Simulation summary

zinc-blende SiGe, interstitial hydrogen adjacent to a substitutional carbon impurity at the silicon site, an ordered alloy, net spin 0 μB at charge +1 and 1 μB at charge 0
functional: DD-r²SCAN
remark: the same atoms are lower as another defect; other motions may carry the capture; such barriers missed their lab check, and real ones can be far lower
ΔE_b for e⁻ capture (Marcus), initial charge state +1: 2.00 eV

a 3-atom Pd cluster on θ-TaN(0001), with a full layer of NH in the places of the next N, lowest form found, unreacted with the surface
functional: r²SCAN+rVV10
remark: this method missed its lab check; the program warned about an electronic state; the slab's magnetism may be an artefact; an idealized termination
energy gain per atom on clustering of isolated adatoms (positive if clustering is favorable): 0.69 eV
per-atom atomization energy of the supported cluster, to free atoms and the bare surface: 2.06 eV

AlN, substitutional sulfur impurity at the nitrogen site adjacent to a substitutional boron impurity at the aluminum site, charge 0, spin 1/2, about Cs symmetry, nucleus: Al with 4 N at 1.90 to 1.93 Å, 3.12 Å from the atom with the most spin, mean of 2 alike
functional: PBEsol on HSE06 geometries
remark: this charge is never the stable one; the sign means little, as η is near 1
²⁷Al C_Q: -1.51 MHz

single-layer SnS-type PbGeTe₂ with upper Ge/Te and lower Pb/Te atoms, in a form with no polar shift, on its own relaxed lattice
functional: DFT (LDA)
remark: not checked against measurements
total energy with respect to the polar structure: 35.59 meV per 4-atom cell

the reaction SiH2I2* → SiH2I* + I* on Si-terminated tetragonal WSi2(112) precovered with 9.6 CO per nm², 1.24 nm² cell
functional: optB88-vdW//rev-vdW-DF2
remark: the same calculation in rev-vdW-DF2 missed its lab check on clean surfaces' barriers; the layer has a lower arrangement that the search missed; the barrier may be too high, as the path starts above the reactants' lowest state; the surface itself rearranges; counts from the reactant's rearranged layer; the top may be too high, as its layer is in a higher form than the reactant's; the search may have missed a lower arrangement of the layer; may include a further rebuilding of the surface; the layer is metastable; only an estimate, as no saddle converged
E_a,app (from the gas-phase reactant): 1.07 eV

GaN, substitutional scandium impurity at the gallium site adjacent to a substitutional aluminum impurity at the gallium site, charge 0, atom: N with 1 Al at 1.88 Å, 2 Ga at 1.94 Å and 1 Sc at 2.07 Å, 1.9 Å from the defect
functional: DFT (r2SCAN)
ground-state partial charge on nitrogen from Bader analysis: -1.86 e
change in N Bader charge relative to the perfect crystal: -0.25 e

hydroxyl-covered α-phase Al₂O₃(1-102), terminal OH 4.1 nm⁻², bridging OH 4.1 nm⁻², etch step *Al + *OH + HCl(g) → *Al-Cl + H2O(g) (HCl turning OH into H2O), 1.22 nm² cell
functional: r²SCAN+rVV10
energy of the highest occupied state of the initial slab, referenced to vacuum: -6.53 eV
LUMO level of the slab before the etch step (E_vac = 0): -1.34 eV
highest occupied orbital energy ε_HOMO of the slab relative to E_vac (post-step, any volatile product removed): -6.81 eV
E_LUMO − E_vac of the slab (after the step, any gaseous product desorbed): -1.88 eV

homogeneous gas-phase protolytic reaction between TaF₅ and HBr producing TaBrF₄ and HF
functional: ωB97M-V//ωB97X-D3(BJ)
remark: this method missed its lab check on activation energies; the saddle lies below the separated products
enthalpy of activation at 298 K (singlet pathway, from separated reactants): 20.0 kJ/mol

a free-standing (101) film of 6 cation layers cut from tetragonal (P42/nmc) HfO2, indexed on a 3.6 × 3.6 × 5.2 Å cell, with 2 H2O taken up on each face, doped with 1 Si for Hf per 45 Å² cell, dopants in the middle layers
functional: r²SCAN+rVV10
remark: not checked against measurements
solution energy with α-cristobalite consumed and monoclinic HfO₂ released: 0.844 eV per Si

C (Fd-3m), substitutional iron impurity, in its lowest form at each charge
functional: DD-r²SCAN
lowest eigenvalue of the elastic dipole tensor in charge state -1, with the Fermi level at the VBM (positive for lattice expansion): 21.6 eV
intermediate principal value of the elastic dipole tensor (positive = expansive) for charge state -1, Fermi level at the VBM: 21.6 eV
maximum eigenvalue of the elastic dipole tensor P_ij for q = -1 and E_F = E_VBM (positive = expansive): 33.3 eV

Mo substituting for one Ru atom at a depth of 2.1 Å in Al/Ru-terminated RuAl(110)
functional: RPBE on rescaled rev-vdW-DF2 geometries
remark: the same calculation in rev-vdW-DF2 missed its lab check on pure metals
substitutional formation energy E_form (Mo supplied by solid molybdenum, Ru removed to solid ruthenium): 0.24 eV
solute segregation energy (zero at the corresponding site 4.2 Å deep, negative where this site is more stable): -0.81 eV

GeSe₂ (amorphous), reaction Ge-Se + HBr → Ge-Br + H-Se of one molecule with one Ge-Se bond, lowest found in a search over such bonds
functional: rev-vdW-DF2 on r²SCAN+rVV10 geometries
remark: the same calculation in r2SCAN+rVV10 missed its lab check on reaction energies; a learned potential made the glass
net reaction energy E_rxn (reference: molecule in vacuum and empty glass matrix, negative values favorable): -0.20 eV